First-principles data

With LDA, we obtain for InGeI3 in Cmcm a computed largest spacing between adjacent energy levels near the Fermi level of 1.498 eV and a computed HOMO-LUMO gap of 1.498 eV.